First-principles data

Ca₄NPSe (Cmcm, #63) by MACE-MPA-0 (machine-learned potential) → elastic Debye temperature θ_D 404.4 K